r²SCAN ΔSCF on r²SCAN+rVV10 geometries run on Ir(111), with a quarter layer of O in fcc hollows (2×2), F atom (bonded to C; one of 5 alike) of intact adsorbed hexafluorobutadiene, coverage 0.98 per nm² (remark: not checked against measurements; at best metastable, as a reacted form is lower; a bond of the surface opens) finished: F 1s binding energy shift relative to F bonded to C in gas-phase C4F6 (1.31 Å from its heavy neighbor), with the adsorbate-free surface's work function added = -3.07 eV, initial-state part of the F 1s shift (relative to F bonded to C in gaseous C4F6, 1.31 Å from its heavy neighbour, after adding the adsorbate-free surface's work function) = -1.01 eV, final-state (screening) part of the F 1s shift (relative to F bonded to C in gaseous C4F6, 1.31 Å from its heavy neighbour, after adding the adsorbate-free surface's work function) = -2.06 eV
one-shot HSE06 on r²SCAN+rVV10 orbitals and geometries run on a free-standing (110) film of 8 cation layers cut from monoclinic (P21/c) HfO2, in-plane lattice relaxed, with areas as cut, bare (remark: not checked against measurements; the k-mesh can miss a band edge) finished: mean ionization potential (IP) of the top and bottom surfaces = 6.92 eV, electron affinity E_vac − EC (avg. of both sides) = 1.49 eV, calculated energy band gap (counting any surface states) = 5.4 eV
LAK run on MoAl5 in R-3c, no. 167, r2SCAN structure finished: ballistic-limit conductance per cross-sectional area, current crossing the (0001) plane = 0.374 ×10¹⁵ S/m², ballistic-limit conductance per cross-sectional area, current crossing the (10-10) plane = 0.345 ×10¹⁵ S/m², ballistic-limit conductance per cross-sectional area, current crossing the (11-20) plane = 0.341 ×10¹⁵ S/m², ballistic-limit conductance per cross-sectional area, current crossing the (10-11) plane = 0.346 ×10¹⁵ S/m²
RPBE//r²SCAN+rVV10 run on AlN(10-10), with one F on each top Al and one H on each top N, etch step *Al + *NH + HCl(g) + H2O(g) → *Al-Cl + *NH-H + H2O(g) (HCl splitting its H-Cl bond over Al and NH, with H2O as the proton's relay), 0.93 nm² cell (remark: not checked against measurements; a better way to the gas may need less) finished: desorption energy E_des of the volatile product = 0.18 eV
r²SCAN+rVV10 run on isolated Se atom on a suspended pristine bilayer of hexagonal SiO2, where it lands finished: distance to the membrane center plane = 4.63 Å, q_Bader(Se) = 0.01 e, magnetic moment in the PAW sphere of Se = 1.12 μB, minimum Se(guest)–O(sheet) distance = 3.36 Å, minimum Se(guest)–Si(sheet) distance = 4.00 Å, maximum displacement magnitude u_max among sheet atoms = 0.02 Å
r2SCAN run on amorphous In-Ga-Zn oxide (In:Ga:Zn = 2:1:1), Ga atom (bonded to 4 O at 1.82 to 1.91 Å) (the lower in coupling of 2 such), defect-free, quenched sample 1 (remark: such values missed their lab check; a learned potential made the glass) finished: ⁷¹Ga C_Q = 19.6 MHz, EFG asymmetry parameter η = 0.49
r²SCAN+rVV10 run on slab model of the tetragonal ZrO2 (100) surface (P42/nmc, free-standing, 8 cation layers), indexed on a 3.6 × 3.6 × 5.2 Å cell, with 5 H2O taken up on each face per 37 Å² cell (remark: the same calculation in HSE06 missed its lab check; some molecules are loosely bound and turn easily; sensitive to the arrangement of H; the k-mesh can miss a band edge) finished: ionisation energy I from bulk Ev (mean of top and bottom faces) = 6.09 eV
r²SCAN+rVV10 run on Si3N4 (amorphous, surface NH2: 4.3 nm⁻², surface NH: 4.3 nm⁻²), etch step (*N)3SiF + HCl(g) → (*N)2SiClF + *NH (HCl breaking the Si-N back bond), at the Si that starts bonded to F at 1.61, N at 1.74, N at 1.74 and N at 1.75 Å, whose 1.74 Å bond breaks, 1.16 nm² cell (remark: its edge-sharing tetrahedra may be unusually reactive; one patch of a glass that a learned potential made; one site of one small amorphous model; the surface is metastable, as it has a lower form) finished: change in outward dipole moment per cell from the initial surface to the adsorbed products = -0.17 e Å
r²SCAN with semicore states run on non-crystalline In-Ga oxide of metal composition In:Ga = 1:5, O atom (bonded to 2 In and 2 Ga at 1.88 to 2.40 Å), defect-free, quenched sample 2 (remark: such values missed their lab check; a learned potential made the glass) finished: oxygen-17 quadrupolar coupling C_Q = -4.11 MHz
HISS run on alpha-quartz SiO2 in P3221, interstitial N, net spin 0 μB at charge +1 and 1 μB at charge 0 finished: mass-weighted lattice relaxation ΔQ between the +1 and 0 charge states = 1.85 amu^½ Å, maximum atomic displacement between charge states +1 and 0 = 0.19 Å
HSE06 on r²SCAN geometries run on an extra Mo atom in amorphous AlN, charge +4, Fermi level at mid-gap, mean over cells' lowest sites (remark: not checked against measurements; a learned potential made the glass) finished: solution energy with a gas-phase Mo atom as reference = -0.69 eV
r²SCAN-D4/SMD//B3LYP-D4 run on water-induced splitting of the Si–N linkage of Si(NH2)F2-NH2 (a molecular model of silicon nitride) in aqueous media, 3 further explicit waters, in pure water, associative path (remark: this method missed its lab check; in ωB97M-V/SMD it lies below a neighboring minimum, so is no barrier from that side) finished: ΔG of TS1 for Si-O bond formation at 25 °C with respect to the separate reactants = 27.6 kJ mol⁻¹, ΔG of TS2 vs. separated reactants (H transfer, 25 °C) = 22.2 kJ mol⁻¹, ΔG(separated reactants → TS3) at 25 °C with 2 H transfers in TS3 = 16.6 kJ mol⁻¹
PBEsol ΔSCF on HSE06 geometries run on 4H-SiC/SiO2 heterostructure formed on the polar faces, O atom (bonded to 2 Si at 1.62 Å with an angle of 166°; 2.3 Å from the defect's centre; 1.8 Å into the amorphous SiO2 from the interface at the C face (000-1) of 4H-SiC) at interstitial H (charge 0; spin moment 1 μB; 0.3 Å into the amorphous SiO2 from the interface at the C face (000-1) of 4H-SiC) in a stack (remark: atoms' shifts narrowly missed their lab check; one small model of the interface) finished: initial-state component of the O 1s binding-energy shift, referenced to the average peak position inside the pristine a-SiO2 = 0.28 eV, core-hole relaxation contribution to the O 1s chemical shift vs. the defect-free a-SiO2 interior average = -0.63 eV
r²SCAN+rVV10 run on Al/Ta-substituted BaTiO3 in the perovskite structure (1 Ti-site Al and 1 Ti-site Ta per 8 f.u.), lowest arrangement found, stress-free, space group Cm, pseudocubic axes a ≤ b ≤ c (remark: not checked against measurements; the cell is polar, so this may be a frozen ferroelectric's response; includes local shifts around the defects) finished: ionic contribution to the polarization based on formal charges = 14.2 μC cm⁻²
RPBE at r²SCAN's lattice run on 4H-SiC in P63mc, O on C's site next to O on C's site, 4H polytype, charge +2, C1 symmetry finished: avg. O–Si separation (3 Si neighbours, O of the defect nearer to its closest Si) = 1.817 Å, mean bond length d_O–Si over 3 bonds of the defect O whose shortest bond to Si is the longer of the two = 1.867 Å
RPBE run on the Al adatom on fcc Al(331), ideal cut (remark: the same calculation in r2SCAN missed its lab check) finished: hopping barrier along [-110] = 0.39 eV, activation energy for diffusion parallel to [-110] (sum of formation and migration energies) = 0.60 eV, Em (⊥ [-110]) = 0.68 eV, E_f + Em for diffusion perpendicular to [-110] = 0.89 eV
RPBE run on bcc tungsten, N interstitial migration, path: the lowest for long-range travel finished: migration barrier = 0.70 eV
ωB97M-V//ωB97X-D3(BJ) run on gaseous ZnMe(OMe), name: methoxo(methyl)zinc (remark: the ion is at best metastable) finished: Zn 4s character of the excess-electron orbital in the relaxed anion = 40 %, C 2p character of the excess-electron orbital in the relaxed anion = 10 %, C 2s character of the excess-electron orbital in the relaxed anion = 5 %, O 2p character of the excess-electron orbital in the relaxed anion = 5 %, proportion of the additional electron's orbital in the relaxed negative ion not described by the free atoms' occupied shells = 36 %, root-mean-square radius of the excess electron's orbital at the optimized anion geometry = 2.6 Å
optB88-vdW//rev-vdW-DF2 run on the reaction CH3* → CH2* + H* on Al-terminated θ-CuAl2(001) precovered with 8.2 CH3 per nm², 1.46 nm² cell (remark: not checked against measurements; the surface itself rearranges; the layer rearranges into a higher form than its reference, and a lower one may exist) finished: surface reaction energy ΔE, each adsorbate in its own cell = 0.02 eV
r2SCAN run on RuAl in Pm-3m, Cl trapped at a vacancy of Ru, Cl next to 8 Al and 3 Ru finished: shortest chlorine-aluminum distance = 2.42 Å, shortest chlorine-ruthenium distance = 2.64 Å, distance from Cl to the nearest ideal Ru lattice site (vacant) = 0.46 Å
optB88-vdW//rev-vdW-DF2 run on CH3CHCHC(CH3)O adsorbed on Al/Ir-terminated IrAl(110) (remark: the same calculation in rev-vdW-DF2 missed its lab check on binding energies) finished: Gibbs free energy change on adsorption (harmonic) at 200 °C and 10 Pa = -0.35 eV, Gibbs free energy change on adsorption (harmonic) at 300 °C and 10 Pa = -0.03 eV, Gibbs free energy change on adsorption (harmonic) at 400 °C and 10 Pa = 0.28 eV
optB88-vdW//rev-vdW-DF2 run on surface dissociation step AlClI* + * → AlI* + Cl* on Al/Sc-terminated Al3Sc(111) (remark: this method puts whole depositions too far uphill) finished: surface reaction energy ΔE, each adsorbate in its own cell = -0.04 eV
PBE0-D3(BJ)//ωB97X-D3(BJ) run on gas-phase dissociation Zr(OMe)2 → Zr(OMe) + OCH3 (remark: not checked against measurements; a ground state's spin is unsure) finished: bond dissociation energy D_0 = 4.88 eV
r2SCAN run on CdSrGe in Pnma, no. 62, r2SCAN structure, axes b < a < c (remark: its Fermi surface is small, so slight doping could change this greatly) finished: (ρ₀λ)_a, constant mean free path = 235 ×10⁻¹⁶ Ω m², product of bulk resistivity and electron mean free path for current along b, with constant mean free path = 164 ×10⁻¹⁶ Ω m², c-axis ρ₀λ figure of merit in the constant-mean-free-path approximation = 121 ×10⁻¹⁶ Ω m², resistivity-mean free path product ρλ in the constant-λ approximation (from the orientationally averaged conductivity) = 161 ×10⁻¹⁶ Ω m²
PBEsol run on Mo-terminated A15 Mo3Si(001) / 7 Cl atoms per nm² / Mo2Si-terminated A15 Mo3Si(001) junction, listed from the bottom up, close-packed rows parallel (remark: the same calculation in r2SCAN missed its lab check; an idealized interface; a lower structure may exist) finished: work of separation at the weakest cut = 1.79 J m-2
CCSD(T)//PBE0-D3(BJ) run on the gas-phase reaction TeHMe → TeH + Me (remark: spin-orbit coupling is treated only roughly) finished: bond dissociation energy at 298 K (as an enthalpy) = 219.4 kJ mol⁻¹
rev-vdW-DF2 run on Mo(HCl)NCl4 adsorbed on the Mo/N-terminated (001) surface of β-Mo2N finished: shortest Mo(adsorbate)–Mo(surface) bond length = 2.67 Å, shortest adsorbate-to-substrate Cl–Mo bond distance = 2.44 Å, shortest adsorbate-to-substrate N–Mo bond distance = 2.11 Å, d_max(Mo-Cl) within the adsorbate = 2.73 Å, internal Cl-H bond length of the adsorbate = 1.30 Å, internal Mo-N bond length of the adsorbate = 2.01 Å
r2SCAN run on non-crystalline In-Zn oxide of metal composition In:Zn = 1:5, In atom (bonded to 5 O; 2.88 Å from the defect) at an O vacancy holding one H (charge +1; as H on metal; the missing O was bonded to 3 In; nearest metals In at 2.1 Å, In at 2.2 Å, In at 2.9 Å, In at 3.5 Å and Zn at 3.6 Å) (remark: such values missed their lab check, which had only other elements; a learned potential made the glass) finished: ¹¹⁵In NMR quadrupolar coupling parameter C_Q = 270 MHz, EFG asymmetry parameter η = 0.34
RPBE ΔSCF on r²SCAN+rVV10 geometries run on 0.5 ML O(3-fold hollow)/Mo(110)-(2×1), surface Mo atom (bonded to O and 10 Mo, and to O and Ru of the adsorbate; 1.1 Å below the adsorbate-free surface's top heavy atom) beside reacted RuO4 (split into O3Ru (on Mo) and O (on Mo)), coverage 0.89 per nm² (remark: its lab check passed, but had no case like this; other products may be lower) finished: Mo 3d5/2 core-level binding energy relative to EF (calibrated against one experimental peak) = 228.18 eV, ΔBE(Mo 3d5/2) vs. the substrate peak = 0.29 eV
rev-vdW-DF2 run on CF2C(O)CC(CF3)O adsorbed on the Rh (211) facet finished: q_ads (Bader) = -1.11 e, adsorbate-induced work function change, one adsorbate per 1.78 nm² = 0.42 eV, highest harmonic vibrational frequency of the adsorbate = 1398 cm^-1
RPBE on rescaled r²SCAN geometries run on RhAl (rhodium aluminide) in Pm-3m, no. 221, free-standing 0.42 nm thick (110) film, 2 atomic layers (remark: not checked against measurements) finished: energy per atom relative to the bulk crystal at 0 K = 0.718 eV per atom, excess energy normalized by the nominal surface area at 0 K = 1.79 J m-2
r²SCAN+rVV10 run on Ti-site-substituted TiO2 of α-PbO2 type containing 3 Zr per 8-formula-unit cell, one quasi-random cell, stress-free (remark: this method missed its lab check; these methods wrongly put other TiO2 phases below rutile; the α-PbO2-type cell's phonons weren't tested) finished: energy with the rutile phase taken as zero = -52.2 meV per formula unit